Simulation summary

Calculations on interstitial gallium in indium gallium zinc oxide (InGaZnO4) in No. 10 (Ga and Zn ordered in rows, charge +2, spin 1/2, about Cs symmetry, nucleus: In with 4 O at 2.07 to 2.12 Å, 2 Ga at 2.47 to 2.92 Å and 2 Zn at 2.89 Å, part of the defect and with the most spin) with HSE06 (remark: this charge is never the stable one; the isotropic part lacks core polarization) yield an isotropic ¹¹⁵In hyperfine coupling a of 3657 MHz and an axial ¹¹⁵In hyperfine coupling b (A∥ = a + 2b) of 81.7 MHz.

With PBEsol on HSE06 geometries, we obtain for a titanium substitutional on indium neighboring a vacancy on the indium sublattice in bixbyite indium sesquioxide (charge -1, spin 1/2, on the In site with 6 O at a mean 2.18 Å and the In site with 6 O at a mean 2.19 Å, about C1 symmetry, nucleus: In with 6 O at 2.10 to 2.27 Å, 2.27 Å from the atom with the most spin) (remark: this charge is never the stable one; the isotropic part lacks core polarization) an isotropic ¹¹⁵In hyperfine coupling a of -115 MHz and an axial ¹¹⁵In hyperfine coupling b (A∥ = a + 2b) of -1.16 MHz.

With HSE06, we obtain for a substitutional indium impurity neighboring carbon in an interstitial position in elemental silicon (Si) (charge 0, spin 1/2, about Cs symmetry, nucleus: In with 5 Si at 2.54 to 3.02 Å, part of the defect, 3.92 Å from the atom with the most spin) (remark: sensitive to the k-mesh; rough, as it's sensitive to the k-mesh; the isotropic part lacks core polarization) an isotropic ¹¹⁵In hyperfine coupling a of -3.04 MHz and an axial ¹¹⁵In hyperfine coupling b (A∥ = a + 2b) of 0.70 MHz.

With r2SCAN on HSE06 geometries, we obtain for an indium substitutional on hafnium in baddeleyite-type hafnium dioxide (charge 0, spin 1/2, about C1 symmetry, nucleus: In with 7 O at 2.09 to 2.49 Å, part of the defect, 2.49 Å from the atom with the most spin) (remark: a lower, rearranged state exists; the isotropic part lacks core polarization) an isotropic ¹¹⁵In hyperfine coupling a of -122 MHz and an axial ¹¹⁵In hyperfine coupling b (A∥ = a + 2b) of 2.36 MHz.

Calculations on interstitial phosphorus in indium(III) phosphide (InP) (charge +2, spin 1/2, about C3v symmetry, nucleus: In with 4 P at 2.55 to 2.57 Å, 5.76 Å from the atom with the most spin) with DD-PBE0 on HSE06 geometries (remark: this charge is never the stable one; the isotropic part lacks core polarization) yield an isotropic ¹¹⁵In hyperfine coupling a of 32.8 MHz and an axial ¹¹⁵In hyperfine coupling b (A∥ = a + 2b) of 6.07 MHz.